DFT results

Compound	Symmetry	Case	Functional	E$_{surf}$ [J/m²]
L12 YPt3	Pm-3m	(221) surface	r2SCAN	1.9
MgAl(100)	P4/mmm, #123	-	r2SCAN	0.9